Simulation summary

Within PBEsol, PtSi3Sr (I4mm) is found to have a mean density of states in a window of roughly ±0.2 eV centred on E_F of 0.290 states/eV per atom, a VRH shear modulus G of 57.82 GPa, a VRH Young's modulus of 147.2 GPa, an elastic stiffness coefficient c11 of 174.2 GPa, an elastic stiffness coefficient c12 of 62.55 GPa and an elastic stiffness coefficient c13 of 78.27 GPa. Within r2SCAN, β-NOTa (P21/c) (+1.5% [001]/[010] shear strain) is found to have a calculated band gap of 2.4 eV. Measurements on unstrained NOTa (P21/c) find a band gap of 2.5 eV.